Simulation summary

Crystal & Space group & System & Theory & Specific surface energy [J m-2] \\
\hline
K$_{7}$NaNb$_{8}$O$_{16}$F$_{16}$ & No. 1 & (100) facet & r²SCAN & 0.2 \\
Hg$_{3}$Be$_{4}$Te$_{7}$ & No. 5 & (421) facet & r²SCAN & 0.3 \\
Sc$_{2}$SbTe & No. 123 & (001) facet & r2SCAN+rVV10 & 0.6 \\
Ca$_{3}$Hf$_{2}$Ge$_{2}$Mo$_{3}$O$_{20}$ & No. 15 & (010) facet & r²SCAN & 0.5 \\